First-principles data

ScAlCO (P3̄m1)
functional: r²SCAN+rVV10
volumetric mass density: 3.58 g/cm^3
energy relative to competing phases: 39 meV atom⁻¹
E_coh per atom: 6.55 eV atom⁻¹

Nb₃Be₂Ge₂ (Immm)
functional: DFT-PBEsol
formation energy from the elements: -0.44 eV atom⁻¹

Ti₃Ta₃N₇ (P1)
functional: DFT-PBEsol
net magnetization: 0.00 μB/atom

InZrSe₃ (R3̄)
functional: DFT-r2SCAN
V/N: 31.1 Å³/atom